Within r²SCAN, cubic molybdenum manganese rhodium silicide MoMnRhSi (No. 216) is found to have a closest Mn–Rh contact distance of 2.59 Å, a closest Mo–Mn contact distance of 2.59 Å and a closest Mo–Si contact distance of 2.59 Å. monoclinic lanthanum bismuth oxide LaBiO₃ (No. 14) was studied in r²SCAN, where its closest Bi–O contact distance equals 2.13 Å and its closest La–O contact distance equals 2.30 Å. monoclinic Y-Zn compound Y₄Zn (No. 12) was studied in r²SCAN, where its closest Y–Zn contact distance equals 3.05 Å. Within r²SCAN, monoclinic BiTiBO₅ (No. 15) is found to have a closest B–O contact distance of 1.50 Å, a closest Ti–O contact distance of 1.84 Å and a closest Bi–O contact distance of 2.27 Å. Within r²SCAN, cubic Sc-Zn-Ga compound Sc₂ZnGa (No. 225) is found to have a closest Sc–Ga contact distance of 2.88 Å and a closest Sc–Zn contact distance of 2.88 Å. Within r²SCAN, tetragonal LaPaN₂Se (No. 107) is found to have a closest Pa–N contact distance of 2.19 Å, a closest La–N contact distance of 2.43 Å and a closest La–Se contact distance of 3.40 Å. rhombohedral Sr-Pd-Sn compound Sr₃Pd₇Sn₂ (No. 166) was studied in r²SCAN, where its closest Pd–Sn contact distance equals 2.67 Å, its Pd–Pd nearest-neighbor distance equals 2.77 Å, its closest Sr–Pd contact distance equals 3.28 Å and its closest Sr–Sn contact distance equals 3.35 Å. Within r²SCAN, tetragonal Sr-Ag-Ga compound Sr₆AgGa (No. 139) is found to have a closest Sr–Ag contact distance of 3.37 Å, a closest Sr–Ga contact distance of 3.37 Å and a Sr–Sr nearest-neighbor distance of 3.71 Å. hexagonal Nb₄GaC₂Sb (No. 187) was studied in r²SCAN, where its closest Nb–C contact distance equals 2.21 Å, its closest Nb–Ga contact distance equals 2.82 Å and its closest Nb–Sb contact distance equals 2.89 Å. tetragonal copper mercury sulfide Cu₂HgS (No. 122) was studied in r²SCAN, where its closest Cu–S contact distance equals 2.15 Å and its closest Cu–Hg contact distance equals 2.79 Å. Within r²SCAN, trigonal K₂SnF₆ (dipotassium hexafluorostannate) (No. 164) is found to have a closest Sn–F contact distance of 1.97 Å and a closest K–F contact distance of 2.76 Å. CaCuMgF6 (C2/c) was studied in r2SCAN+U, where its closest Cu–F contact distance equals 1.91 Å, its closest Mg–F contact distance equals 1.96 Å and its closest Ca–F contact distance equals 2.26 Å. Within r²SCAN, cubic Ni-Zn compound NiZn₃ (No. 221) is found to have a closest Ni–Zn contact distance of 2.61 Å. Within r²SCAN, tetragonal platinum silver zinc boride Pt₅Ag₂ZnB₂ (No. 127) is found to have a closest Pt–B contact distance of 2.18 Å, a closest Ag–B contact distance of 2.56 Å and a closest Pt–Zn contact distance of 2.66 Å. BaCu3Ga (Imma) was studied in r²SCAN, where its Cu–Cu nearest-neighbor distance equals 2.43 Å, its closest Cu–Ga contact distance equals 2.45 Å and its closest Ba–Cu contact distance equals 3.27 Å. Within r²SCAN, WFe3 (P4/mmm) is found to have a Fe–Fe nearest-neighbor distance of 2.48 Å and a closest W–Fe contact distance of 2.59 Å. Tl3SbO7 (Cmcm) was studied in r²SCAN, where its closest Sb–O contact distance equals 1.95 Å and its closest Tl–O contact distance equals 2.20 Å. Within r²SCAN, Mg5InGa (P4/mmm) is found to have a closest Mg–Ga contact distance of 2.77 Å, a Mg–Mg nearest-neighbor distance of 3.16 Å and a closest Mg–In contact distance of 3.18 Å. tetragonal Ca-Pd-In compound CaPd₂In₇ (No. 139) was studied in r²SCAN, where its closest Pd–In contact distance equals 2.74 Å, its In–In nearest-neighbor distance equals 3.11 Å and its closest Ca–In contact distance equals 3.26 Å. Within r2SCAN+rVV10, monoclinic cesium protactinium selenide CsPaSe₂ (No. 11) is found to have a closest Pa–Se contact distance of 2.93 Å and a closest Cs–Se contact distance of 3.50 Å. tetragonal ordered CaGa₀.₈Al₀.₂ (No. 123) was studied in r²SCAN, where its closest Ca–Ga contact distance equals 3.14 Å and its closest Ca–Al contact distance equals 3.21 Å. tetragonal Hf-Rh-Al compound HfRh₃Al₂ (No. 123) was studied in r²SCAN, where its closest Rh–Al contact distance equals 2.58 Å and its closest Hf–Rh contact distance equals 2.83 Å. tetragonal dysprosium cobalt germanide DyCo₂Ge₂ (No. 139) was studied in r²SCAN, where its closest Co–Ge contact distance equals 2.32 Å and its closest Dy–Ge contact distance equals 3.10 Å. Within r2SCAN+rVV10, hexagonal Sr₂Ag₂SbP (No. 187) is found to have a closest Ag–P contact distance of 2.65 Å, a closest Ag–Sb contact distance of 2.65 Å and a closest Sr–Ag contact distance of 3.32 Å. Within r2SCAN+rVV10, monoclinic cesium thulium bismuth selenide Cs₃TmBi₂Se₆ (No. 12) is found to have a closest Tm–Se contact distance of 2.85 Å, a closest Bi–Se contact distance of 2.96 Å and a closest Cs–Se contact distance of 3.54 Å. Within r²SCAN, orthorhombic Pd-Ga compound Pd₅Ga₃ (No. 55) is found to have a closest Pd–Ga contact distance of 2.51 Å. Within r2SCAN+rVV10, triclinic C₁₁H₁₂Cl₂N₆O (No. 2) is found to have a closest H–N contact distance of 1.01 Å, a closest C–H contact distance of 1.08 Å, a closest C–O contact distance of 1.25 Å, a closest C–N contact distance of 1.31 Å, a C–C nearest-neighbor distance of 1.39 Å and a closest C–Cl contact distance of 1.72 Å. monoclinic potassium bismuth plutonium selenide K₃BiPu₂Se₆ (No. 12) was studied in r2SCAN+rVV10, where its closest Pu–Se contact distance equals 2.94 Å, its closest Bi–Se contact distance equals 2.96 Å and its closest K–Se contact distance equals 3.28 Å. Within r²SCAN, La2Ni4Sn3Ge (P-4m2) is found to have a closest Ni–Ge contact distance of 2.50 Å, a closest Ni–Sn contact distance of 2.50 Å and a closest La–Ni contact distance of 3.34 Å. orthorhombic rubidium sodium uranium oxide Rb₂NaU₂O₇ (No. 63) was studied in r2SCAN+U, where its closest U–O contact distance equals 1.96 Å, its closest Na–O contact distance equals 2.80 Å and its closest Rb–O contact distance equals 2.86 Å. Within r²SCAN, YPt9Ga2 (P4/mmm) is found to have a closest Pt–Ga contact distance of 2.75 Å, a Pt–Pt nearest-neighbor distance of 2.75 Å and a closest Y–Pt contact distance of 2.82 Å. Within r²SCAN, Ta4FeSi3 (I4/mcm) is found to have a Fe–Fe nearest-neighbor distance of 2.44 Å, a Si–Si nearest-neighbor distance of 2.44 Å, a closest Fe–Si contact distance of 2.47 Å and a closest Ta–Si contact distance of 2.60 Å.